First-principles data

Rb2CuAuC4 [P4/mmm], 3 + 3 superlattice by N12-SX -> calculated energy gap 2.8 eV